Simulation summary

NiSb2 [Pa-3, No. 205] / DFT-r2SCAN / heat of formation -0.2 eV atom⁻¹ [lab value: NiSb2 (ε, Pnnm): formation enthalpy = -74.1 kJ/mol]
florenskyite (FeTiP) / DFT-PBE / heat of formation -1.1 eV atom⁻¹